Simulation summary

LAK run on TaCo2In in Fm-3m (remark: doubtful: it includes the strain energy of another functional's geometry) finished: ΔHf = -0.05 eV/atom